DFT results

Cu<sub>2</sub>AuAgF<sub>12</sub> (C2) by vdW-DF2 (remark: doubtful: it includes the strain energy of another functional's geometry) → energy of mixing from AgCuF6 and AuCuF6 in the P312 structure -14.61 meV/atom